{"compound": "BaTaO3", "space_group": "Pm-3m", "system": "(111) in-plane biaxial strain of +2%", "method": "PBEsol", "calculated band gap [eV]": 0.00}
{"compound": "Ag2Ga2SSe3", "space_group": "P3m1", "method": "HSE06", "calculated band gap [eV]": 0.00}